Simulation summary

At the r²SCAN+rVV10 level, HfCd2F8 (I-42m, No. 121) shows a formation energy of -3.24 eV per atom.
According to HSE06, LuTlS2 (P-3m1, No. 164) has a formation energy of -1.57 eV per atom.
At the PBE level, Ta2Os5AlB2 (P4/mbm) shows a formation energy of -0.44 eV per atom.
At the HSE06 level, Lu2BiO2F5 (Imm2) shows a formation energy of -3.22 eV per atom.
At the r2SCAN level, MnNi2Be2 (P4mm) shows a formation energy of -0.35 eV per atom.
According to r2SCAN, SnMg2Li (F-43m, No. 216) has a formation energy of -0.18 eV per atom.
At the r²SCAN+rVV10 level, MgBrF (Pmmn, No. 59) shows a formation energy of -2.66 eV per atom.
At the r2SCAN level, Sn (C2/m, No. 12) shows a formation energy of 0.07 eV per atom. Measurements on Sn (grey, Fd-3m) find a formation enthalpy of -2.1 kJ/mol, or -0.0218 eV/atom (298 K).
At the r²SCAN+U level, NbNi2Ba3O9 (Cm, No. 8) shows a formation energy of -2.43 eV per atom.
At the r²SCAN+U level, CoTiAs2O6 (P21/c) shows a formation energy of -1.81 eV per atom.
According to r2SCAN, Lu2ZnTiO6 (R3) has a formation energy of -3.23 eV per atom.
According to r²SCAN+D3, Ti2PBr2 (R-3m, No. 166) has a formation energy of -1.36 eV per atom.
According to r2SCAN, Ga2ZnCu2Cr (P4/mmm, No. 123) has a formation energy of -0.06 eV per atom.
According to r²SCAN+rVV10, CsCdAs (Cmcm) has a formation energy of -0.41 eV per atom.
At the r²SCAN+rVV10 level, AgTlB2Se4 (P2/m, No. 10) shows a formation energy of -0.15 eV per atom.
According to r2SCAN, EuH2 (Pnma, No. 62) has a formation energy of -0.68 eV per atom.
According to r2SCAN, CrAsO4 (Cmcm) has a formation energy of -1.77 eV per atom. Measurements on CrAsO4 (phase not stated) find a formation enthalpy of -1062.1 kJ/mol (298.15 K).
At the r²SCAN+rVV10 level, Fe2BaSe3 (Amm2, No. 38) shows a formation energy of -1.08 eV per atom.
According to r²SCAN+rVV10, ZrCuF6 (I4/m, No. 87) has a formation energy of -3.17 eV per atom.
At the r2SCAN level, Ta5Si4 (P6/mmm, No. 191) shows a formation energy of -0.40 eV per atom.
At the r²SCAN+rVV10 level, Zn9Sm (P6/mmm, No. 191) shows a formation energy of -0.13 eV per atom.
At the r2SCAN level, Fe2CeSi2 (I4/mmm, No. 139) shows a formation energy of -0.51 eV per atom.
At the r2SCAN level, Cu2Na7Cl11 (P-1, No. 2) shows a formation energy of -1.64 eV per atom.
At the PBEsol level, NiPt3 (P4/mmm) shows a formation energy of -0.05 eV per atom.
According to r²SCAN+U, GaMnF3 (Cmcm, No. 63) has a formation energy of -2.36 eV per atom.
At the PBE level, Cl (Cmce) (no spin) shows a formation energy of -0.05 eV per atom.
At the r2SCAN level, MoCrO3 (R3c, No. 161) shows a formation energy of -2.03 eV per atom.
At the r2SCAN level, CuNbB2O6 (R-3, No. 148) shows a formation energy of -2.28 eV per atom.
According to HSEsol, AgNaCl4 (P2_1/c, No. 14) has a formation energy of -0.82 eV per atom.
At the r2SCAN level, Sn2Rb (P6_3/mmc, No. 194) shows a formation energy of -0.23 eV per atom.
According to r²SCAN+rVV10, AuRbSe2 (P4/mbm, No. 127) has a formation energy of -0.69 eV per atom.
According to r2SCAN, Ir6ZrPa (P4/mmm, No. 123) has a formation energy of -0.85 eV per atom.